Calculated properties

1. Cs2ScAlF4Cl4 [I4/mmm, #139]: HSE06 hybrid DFT calculated energy gap 6.07 eV
2. Cu4AlGa2BS8 [C2, #5], -1.5% biaxial strain parallel to (001), zero out-of-plane strain: HSE06 hybrid DFT calculated energy gap 2.93 eV
3. C6H10Br2HgN2S4 [P-1, #2], under 1.5 GPa: rVV10 calculated energy gap 2.41 eV
4. Sn5S2SeTe2 [R-3m, #166], under 6 GPa: r2SCAN meta-GGA calculated energy gap 0.00 eV
5. Au2AsSe [R-3m]: DFT (PBEsol) calculated energy gap 0.00 eV
6. BeCd5Te6 [P3m1, #156]: TASK calculated energy gap 2.09 eV
7. CuS [P6_3/mmc, #194]: PBEsol+DMFT calculated energy gap 0.00 eV
8. ordered In2Se0.5S0.5 [Amm2, #38], +1.5% biaxial strain parallel to (001), zero out-of-plane strain: HSE06 hybrid DFT calculated energy gap 0.00 eV